At the optB88-vdW level, the (111) surface of Pd (space group Fm-3m) (6.8 Å film) (remark: doubtful: it includes the strain energy of another functional's geometry) shows a surface energy of 1.61 J m⁻². Measurements on Pd (fcc, Fm-3m) find a mean surface energy of 2.1 J/m². According to MACE-MPA-0 (machine-learned potential), the (010) surface of Hf3CoPd2Ge3 (space group Amm2) (5.9 Å film) has a surface energy of 1.98 J m⁻². At the DFT (r2SCAN) level, the (001) surface plane of FeSi-type AlPt (film thickness 9.8 Å) (remark: doubtful: it includes the strain energy of another functional's geometry) shows a surface energy of 1.53 J m⁻². At the DFT (LDA) level, the (010) surface of CrAlB3 (space group Cm) (4.4 Å film) (remark: doubtful: it includes the strain energy of another functional's geometry) shows a surface energy of 2.81 J m⁻².